Calculated properties

Q: What does r2SCAN give for BaYAgS3 (Cmcm)?
A: The formation energy per atom is -1.91 eV per atom.

Task: estimate the r2SCAN result for ScTa5C6 (C2/m).
Answer: formation energy per atom -0.78 eV per atom

Task: estimate the r2SCAN+U result for Li2Cr3WO8 (Cc).
Answer: formation energy per atom -2.33 eV per atom

Q: What does r2SCAN give for NaAgZn2F6 (C2/c)?
A: The formation energy per atom is -2.34 eV per atom.

Q: What does r2SCAN give for BaAu3GaAl (Cmcm)?
A: The formation energy per atom is -0.54 eV per atom.

Q: What does r2SCAN give for LiNb2B6 (P6/mmm)?
A: The formation energy per atom is -0.65 eV per atom.

Task: estimate the r2SCAN result for PtCrO4 (I41md).
Answer: formation energy per atom -1.41 eV per atom

Q: What does r2SCAN+rVV10 give for CsLi3At4 (Pm)?
A: The formation energy per atom is -1.25 eV per atom.

Task: estimate the r2SCAN result for Mg8IrGe2 (C2/m).
Answer: formation energy per atom -0.24 eV per atom

Q: What does r2SCAN give for Rb2ZnNp3O12 (C2/m)?
A: The formation energy per atom is -2.56 eV per atom.

Task: estimate the r2SCAN result for Rb4NpO5 (I4).
Answer: formation energy per atom -2.28 eV per atom

Q: What does r2SCAN give for LuRuB2 (Pnma)?
A: The formation energy per atom is -0.71 eV per atom.

Q: What does r2SCAN+U give for SrZnNpO5 (C2/c)?
A: The formation energy per atom is -2.78 eV per atom.

Q: What does r2SCAN give for Sr6Ag5Au (Cmmm)?
A: The formation energy per atom is -0.32 eV per atom.

Task: estimate the r2SCAN result for CsMgAcF6 (Imma).
Answer: formation energy per atom -3.90 eV per atom

Q: What does r2SCAN give for CaNiIrGa2 (I-4m2)?
A: The formation energy per atom is -0.56 eV per atom.

Task: estimate the r2SCAN+rVV10 result for HgAsBr (P21/m).
Answer: formation energy per atom -0.27 eV per atom

Task: estimate the r2SCAN result for YPt6Sb (P4/mmm).
Answer: formation energy per atom -0.62 eV per atom

Task: estimate the r2SCAN result for Na2LiCuF6 (P21/c).
Answer: formation energy per atom -2.57 eV per atom

Task: estimate the r2SCAN result for EuAlF5 (Immm).
Answer: formation energy per atom -3.92 eV per atom

Q: What does r2SCAN+rVV10 give for NiTh5Se4 (I4/m)?
A: The formation energy per atom is -1.49 eV per atom.

Q: What does r2SCAN give for LiPbPuO5 (C2/c)?
A: The formation energy per atom is -2.10 eV per atom.

Q: What does r2SCAN give for LuPdSn (P-62m)?
A: The formation energy per atom is -0.92 eV per atom.

Task: estimate the r2SCAN+rVV10 result for Cs2Zn5(HPO4)6·4H2O (P-1).
Answer: formation energy per atom -1.84 eV per atom

Task: estimate the r2SCAN+rVV10 result for C13H15NO2 (P-1).
Answer: formation energy per atom -0.11 eV per atom

Task: estimate the r2SCAN result for Ba7Pd4Pt (Cm).
Answer: formation energy per atom -0.54 eV per atom

Task: estimate the r2SCAN result for TlSrIO6 (P-31c).
Answer: formation energy per atom -1.21 eV per atom

Q: What does r2SCAN+rVV10 give for hexagonal bromide of Millon's base?
A: The formation energy per atom is 0.13 eV per atom.
As measured, Hg2NBr (phase not stated) has a formation enthalpy of 15 kcal/mol.

Task: estimate the r2SCAN+rVV10 result for LiBeInBr4 (P21/m).
Answer: formation energy per atom -1.17 eV per atom

Q: What does r2SCAN give for La3ZnGa2 (P-3m1)?
A: The formation energy per atom is -0.53 eV per atom.

Task: estimate the r2SCAN result for LiPa5S8 (C2).
Answer: formation energy per atom -1.79 eV per atom

Task: estimate the r2SCAN result for SrSc5In3 (P63/mcm).
Answer: formation energy per atom -0.36 eV per atom